DFT results

Si–C bond breaking by HF2⁻ ions in aqueous solution for SiF3–CH2NH2, a cluster model of an unexposed or plasma-treated low-k dielectric film, associative attack at 1 molar etchant, with 3 more water molecules included explicitly by PBE0-D3(BJ)/SMD//B3LYP-D4 (remark: this method missed its lab check) → Gibbs energy of the first intermediate relative to the separated reactants (adduct, 25 °C) -61.1 kJ/mol, Gibbs energy of the second transition state relative to the separated reactants (Si-F forms, 25 °C) -30.6 kJ/mol, Gibbs energy of the second intermediate relative to the separated reactants (adduct, 25 °C) -65.4 kJ/mol, Gibbs energy of the third transition state relative to the separated reactants (Si-C breaks and 3 H transfers, 25 °C) 51.7 kJ/mol, Gibbs energy of the product complex relative to the separated reactants (25 °C) -161.8 kJ/mol
GaMe3 adsorbed on Si(111), with one F on each top Si atom, molecular adsorption, coverage 0.87 nm⁻² by ωB97M-V//r²SCAN+rVV10 (remark: not checked against measurements; an idealized termination) → adsorption energy (negative if bound) -0.35 eV
the gas-phase ligand exchange SiHCl3 + BBr3 → SiHBrCl2 + BBr2Cl by ωB97X-D3(BJ) → Si-Br distance (new bond in the first product) 2.19 Å, Si-Br Mayer bond order (new bond in the first product) 1.21, Hirshfeld charge on the Si in the first product 0.33 e, B-Cl distance (new bond in the second product) 1.73 Å, B-Cl Mayer bond order (new bond in the second product) 1.36, Hirshfeld charge on the B in the second product 0.11 e
cubic Al in Fm-3m, Cu solute atom at the (111) surface, copper coverage of one atom per 8.5 Å of step, on unreconstructed vicinal (332) with terraces of width 13.1 Å and close-packed B steps exposing triangular microfacets by RPBE on rescaled PBEsol geometries (remark: the same calculation in r2SCAN+rVV10 missed its lab check) → binding energy to the step (from its best terrace site to its best step site, positive if it gathers at steps) 0.18 eV, change in the step energy per length (on moving the Cu from the terrace to the step) -21 meV/Å, log10 of the ratio of its best step site's occupancy to its best terrace site's (dilute Boltzmann estimate at 25 °C) 3.1, log10 of the ratio of its best step site's occupancy to its best terrace site's (dilute Boltzmann estimate at 200 °C) 1.9, log10 of the ratio of its best step site's occupancy to its best terrace site's (dilute Boltzmann estimate at 400 °C) 1.4
amorphous InGaZnO4 cooled from the melt at 270 K/ps, In atom (bonded to 6 O; 2.98 Å from the defect) at interstitial H (charge +1; as a hydroxyl; nearest metals Zn at 2.3 Å, Zn at 2.5 Å, Ga at 2.7 Å, Ga at 3.0 Å and In at 3.0 Å) by LAK on r²SCAN geometries (remark: such values missed their lab check, which had only other elements; a learned potential made the glass) → quadrupole coupling C_Q of ¹¹⁵In -174 MHz
the reaction Al(C2H5)3* → Al(C2H5)2* + C2H5* on Al/Rh-terminated RhAl(110) precovered with 5.9 Cl per nm², 1.01 nm² cell by r²SCAN+rVV10//rev-vdW-DF2 (remark: the same calculation in rev-vdW-DF2 missed its lab check on clean surfaces' barriers; the layer rearranges into a higher form than its reference, and a lower one may exist; it may split as it lands; the saddle has no imaginary mode on a rigid slab) → activation barrier from the adsorbed reactant 0.46 eV
amorphous oxide with a metal composition of In:Ga:Zn = 3:1:1, O atom (bonded to 1 In and 2 Ga; 3.56 Å from the defect) at interstitial H (charge -1; as H on metal; nearest metals Zn at 1.6 Å, Ga at 1.8 Å, In at 3.1 Å, In at 3.3 Å and In at 3.3 Å) by HSE06 on r²SCAN geometries (remark: such values missed their lab check; a learned potential made the glass; usually not the lowest form at this charge) → quadrupole coupling C_Q of ¹⁷O 3.68 MHz
dissociative electron attachment to Mg(OH)(N,N'-dimethylacetamidinate) in the gas phase, giving Mg(OH)⁻ + the neutral N,N'-dimethylacetamidinyl radical, Me-amd: N,N'-dimethylacetamidinato by ωB97M-V//ωB97X-D3(BJ) (remark: not checked against measurements) → thermochemical threshold energy at 0 K 3.18 eV